First-principles data

Compound & System & Theory & Remark & Result \\
\hline
bare TiN(100) & ordered monolayer of the phosphonic acid C4H11O3P (R-PO(OH)2 → RPO3H* + ½ H2, R = butyl), 3.2 molecules per nm², 2 per cell & optB88-vdW on rev-vdW-DF2 geometries & this kind of calculation missed its lab check; such changes were mostly too negative; noisy by about 0.05 eV & work function shift ΔΦ on coating 0.40 eV \\
bare Cu(111) & ordered monolayer of the thiol C6H5F9S (R-SH → RS* + ½ H2, R = 1H,1H,2H,2H-perfluorohexyl), 3.64 molecules per nm², 2 per cell & rev-vdW-DF2 & this kind of calculation missed its lab check; without the metal adatoms that real thiolates bind; such changes were mostly too negative & work function shift ΔΦ on coating 0.27 eV \\
bare rutile TiO2(110) & ordered monolayer of the phosphonic acid C8H19O3P (R-PO(OH)2 → RPO3H* + H*, R = octyl, H* on a surface anion), 2.61 molecules per nm², 1 per cell & r2SCAN+rVV10 on rev-vdW-DF2 geometries & this kind of calculation missed its lab check; sensitive to the slab's thickness; such changes were mostly too negative & change in work function after coating, taken as the vacuum-level step with band bending neglected -1.19 eV \\
α-quartz SiO2(0001) with 9.7 geminal silanols per nm² & ordered monolayer of the aminosilane C16H34F3NSi (O-H* + R-SiMe2(NMe2) → O-SiMe2R* + HNMe2, R = 12,12,12-trifluorododecyl), 1.95 molecules per nm², 2 per cell & BEEF-vdW on rev-vdW-DF2 geometries & this kind of calculation missed its lab check; such changes were mostly too negative & change in work function after coating, taken as the vacuum-level step with band bending neglected -0.10 eV \\
Si(100)-(2×1), with one H on each dimer atom & ordered monolayer of the alkene C14H25F3 (Si-H* + R-CH=CH2 → Si-CH2CH2R*, R = 12,12,12-trifluorododecyl), 3.38 molecules per nm², 2 per cell & rev-vdW-DF2 & this kind of calculation missed its lab check; such changes were mostly too negative & change in work function after coating, taken as the vacuum-level step with band bending neglected 0.50 eV \\
pristine Cu2O(111) & ordered monolayer of the phosphonic acid C11H25O4P (R-PO(OH)2 → RPO3H* + H*, R = 11-hydroxyundecyl, H* on a surface anion), grafting density 3.23 molecules/nm², 1 per simulation cell & rev-vdW-DF2 & this kind of calculation missed its lab check; such changes were mostly too negative; a non-stoichiometric surface may be more stable; includes a rearrangement of the surface & change in work function after coating, taken as the vacuum-level step with band bending neglected -0.85 eV \\
bare (001)-oriented monoclinic HfO2 surface & ordered monolayer of the alcohol C8H18O (R-OH → RO* + H*, R = octyl, H* on a surface anion), grafting density 2.53 molecules/nm², 2 per simulation cell & r2SCAN+rVV10 on rev-vdW-DF2 geometries & this kind of calculation missed its lab check; such changes were mostly too negative & change in work function after coating, taken as the vacuum-level step with band bending neglected -1.02 eV \\
pristine (110) facet of Mo & ordered monolayer of the amine C8H19N (R-NH2 → RNH2*, R = octyl), grafting density 3.58 molecules/nm², 1 per simulation cell & rev-vdW-DF2 & this kind of calculation missed its lab check; such changes were mostly too negative & work function shift ΔΦ on coating -2.25 eV \\